First-principles data

PBEsol run on CrFe3Co4 in Fmm2 finished: ΔHf = 0.0 eV atom⁻¹